Simulation summary

interstitial O$_{2}$ in amorphous In-Zn-O (In:Zn = 1:3), next to a void, where at charge 0 it settles as molecular O$_{2}$ in the triplet state, one O lacking metal bonds and the other forming a 2.47 Å bond to Zn; DD-PBE0 (remark: a learned potential made the glass; not checked against measurements, and a related check on crystals missed; one site in one model); (0/-) CTL below the CBM 0.81 eV
V_O in a-InGaZnO$_{4}$, N = 168 atoms, sample 2; HSE06 (relaxed in HSE06) (remark: a learned potential made the glass; not checked against measurements; the RPA puts such levels lower in energy); (+2/0) charge transition level below the conduction band minimum, between the most stable site of each charge state -0.24 eV